| crystal | system | theory | remark | result |
|---|---|---|---|---|
| reaction Mo((CH3)3CN)2* → Mo((CH3)3CN)* + (CH3)3CN* on Mo/Si-terminated tetragonal MoSi2(110) | - | rev-vdW-DF2 | this method puts whole depositions too far uphill | energy of reaction with all species adsorbed separately 0.47 eV |
| HfH(NH)Cl* → Hf(NH)Cl* + H* on Hf/N-terminated HfN(100) | - | r2SCAN+rVV10//rev-vdW-DF2 | this method puts whole depositions too far uphill | energy of reaction with all species adsorbed separately 0.40 eV |
| CHCHC(ads) → CHC(ads) + CH(ads) on η2-phase CuAl(001), Al/Cu-terminated, Miller indices referred to axes b < c < a | - | r2SCAN+rVV10//rev-vdW-DF2 | not checked against measurements | energy of reaction with all species adsorbed separately 0.40 eV |
| breakup of surface-bound SiH3N(CH3)2 into an adsorbed SiH2N(CH3)2 fragment and one hydrogen adatom on the scandium/silicon-terminated (010) face of ScSi (c the shortest axis, b the longest) | - | RPBE//rev-vdW-DF2 | not checked against measurements | energy of reaction with all species adsorbed separately -0.37 eV |
| (0001) surface of α-Al2O3, hydroxylated with 15.3 bridging OH per nm² | reaction O-H* + O-W(NtBu)2(NMe2)* → (O)2W(NtBu)2* + HNMe2 (later ligand exchange; following O-H* + W(NtBu)2(NMe2)2 → O-W(NtBu)2(NMe2)* + HNMe2; the grafted W is bonded to one O and two OH of the surface), slab area 1.37 nm² per cell | HSE06-D3(BJ)//r2SCAN+rVV10 | not checked against measurements; other bonds change too | reaction energy to the separated products 1.49 eV; volatile by-product desorption energy 1.48 eV |
| CHCHC(CC)CC* → CCHC(CC)CC* + H* on Al/Ru-terminated RuAl(110) | - | r2SCAN+rVV10//rev-vdW-DF2 | not checked against measurements; the slab's lower magnetic state isn't used | energy of reaction with all species adsorbed separately -0.34 eV |
| the reaction Al(N(CH3)2)2(CH3)* → Al(N(CH3)2)(CH3)* + N(CH3)2* on Al-terminated D023-ZrAl3(110) | - | r2SCAN+rVV10//rev-vdW-DF2 | this method puts whole depositions too far uphill | energy of reaction with all species adsorbed separately -0.34 eV |
| reaction Al(C2H5)* + H* → Al* + C2H6* on Al/Cu-terminated θ-CuAl2(101) | - | r2SCAN+rVV10//rev-vdW-DF2 | this method puts whole depositions too far uphill | energy of reaction with all species adsorbed separately 0.05 eV |
| loss of one H atom from adsorbed HN(CH3)2 to the surface, forming N(CH3)2* and H*, on Al-terminated Ni2Al3(10-11) | - | r2SCAN+rVV10//rev-vdW-DF2 | not checked against measurements | energy of reaction with all species adsorbed separately -0.66 eV |
| SiClI* → SiCl* + I* on Co/Si-terminated CoSi2(110) | - | RPBE//rev-vdW-DF2 | not checked against measurements | energy of reaction with all species adsorbed separately -0.64 eV |
| reaction Al(CH3CH(CH2)CH3)2(dmap)* → Al(CH3CH(CH2)CH3)(dmap)* + CH3CH(CH2)CH3* on Al-terminated NiAl(100) | dmap: 1-dimethylamino-2-propoxide | rev-vdW-DF2 | this method puts whole depositions too far uphill | energy of reaction with all species adsorbed separately -0.62 eV |
| reaction N2H4* → 2 NH2* on Mo(321) precovered with 1.2 PhEt per nm² | 1.67 nm² cell, PhEt: ethylbenzene | rev-vdW-DF2 | not checked against measurements | energy of reaction with all species adsorbed separately -3.55 eV |
| unpassivated GaSb(110) surface | etch step (*Cl)(*SbCl)GaCl2 → the surface without it + GaCl3(g) (GaCl3 leaving; once the site has reacted with 3 Cl2), 1.58 nm^2 surface supercell | RPBE//r2SCAN+rVV10 | not checked against measurements; other bonds change too | reaction energy to the separated products -0.78 eV; ΔE_des of the gaseous product 0.35 eV |
| loss of one H atom from adsorbed SiHI3 to the surface, forming SiI3* and H*, on Si-terminated Mo5Si3(110) | - | r2SCAN+rVV10//rev-vdW-DF2 | not checked against measurements | energy of reaction with all species adsorbed separately -1.46 eV |
| the reaction H2* → 2 H* on Ni-terminated δ-Ni2Si(100) (axes b < a < c) precovered with 13.4 Si per nm² | 1.05 nm² cell | r2SCAN+rVV10//rev-vdW-DF2 | not checked against measurements; the surface itself rearranges | energy of reaction with all species adsorbed separately -1.85 eV |
| reaction H2* → 2 H* on Al-terminated Al3Ti(110) precovered with 8.6 CH3 per nm² | cell cross-section 1.4 nm^2 | rev-vdW-DF2 | not checked against measurements; the surface itself rearranges; the layer rearranges into a lower form than its reference; the layer has a lower arrangement that the search missed; the layer is metastable | energy of reaction with all species adsorbed separately -0.51 eV |